Calculations on FeGaV₆ (space group #200) with r2SCAN yield a heat of formation of -0.15 eV atom⁻¹.
Calculations on NiPtCo₂ (space group #38) with PBEsol yield an a of 4.097 Å, a b-axis length of 5.146 Å, a lattice parameter c of 8.857 Å, a theoretical density of 13.22 g/cm3, an average distance from each atom to its closest neighbor of 2.484 Å and a shortest Ni–neighbor distance in the first coordination shell of 2.481 Å.
With MACE-MPA-0 (machine-learned potential), we obtain for NiPt₂Rh₃Fe₂ (space group #25) a heat of formation of -0.05 eV atom⁻¹.
With OFR2, we obtain for In₇Te (space group #225) (remark: doubtful: the k-mesh, or the interpolation on it, may be too coarse) a density of states within about 0.2 eV of the Fermi energy of 0.374 states/eV per atom.
Calculations on V₂Se (space group #129) (+0.8% uniaxial strain along [001]) with rev-vdW-DF2 yield an atomic volume of 15.8 Å3/atom.
Calculations on CdV₄O₁₀ (space group #38) (+0.75% uniaxial strain along [001]) with r2SCAN yield an atomic volume of 14.8 Å3/atom.
Calculations on Y₄OTe₅ (space group #12) with HISS (remark: doubtful: it relaxed to a cell whose proportions differ from the given one's by over 8%) yield a calculated minimum direct energy gap of 1.120 eV and a directional harmonic mean hole mass ⟨1/mh*⟩⁻¹ of 0.409 m_e.
Calculations on ZnNa₄Sb₂ (space group #166) with HSE12 yield a calculated minimum direct energy gap of 1.703 eV.
With r2SCAN, we obtain for PbCaBa (space group #62) (-1.5% biaxial strain in the (100) plane) a total energy per atom referenced to zero strain of 3.748 meV/atom and an average in-plane normal stress (+ tensile, − compressive) of -0.942 GPa.
Calculations on TaSrNO₂ (space group #26) (+2% uniaxial strain along [010]) with WC yield a conduction-band effective mass of 0.76 m_e.
Calculations on RhBaO₆I (space group #149) (at 5 GPa) with HSE06 (remark: doubtful: two programs disagree under PBEsol) yield an a of 5.159 Å and an average distance from each atom to its closest neighbor of 1.971 Å.
Calculations on Hg₃MgSe₄ (space group #7) with LDA (remark: doubtful: it includes the strain energy of another functional's geometry) yield a heat of formation of -0.46 eV atom⁻¹.